Calculated properties

With r²SCAN-D4//ωB97X-D3(BJ), we obtain for the electron-induced ion-pair dissociation of gaseous Mo(CO)₅(N₂) into N₂⁺ and Mo(CO)₅⁻ (remark: not checked against measurements) a thermodynamic threshold (T = 0 K) of 14.34 eV.
Calculations on the gas-phase EI fragmentation pathway PtO(OH)₂ + e⁻ → [PtO(OH)]⁺ + OH + 2e⁻ with PBE0-D3(BJ)//ωB97X-D3(BJ) (remark: not checked against measurements) yield a thermodynamic threshold (T = 0 K) of 12.10 eV.
With PBE0-D3(BJ)//ωB97X-D3(BJ), we obtain for the gas-phase dissociative electron attachment e⁻ + ZrCpBr2 → ZrBr2 + Cp⁻ (remark: not checked against measurements) a thermodynamic threshold (T = 0 K) of 3.00 eV.
With B2GP-PLYP-D3(BJ)//ωB97X-D3(BJ), we obtain for the gas-phase dissociative ionization e⁻ + Co(CO)2(NO)(NH3) → Co(CO)2(NO) + NH3⁺ + 2 e⁻ (remark: not checked against measurements) a thermodynamic threshold (T = 0 K) of 11.09 eV.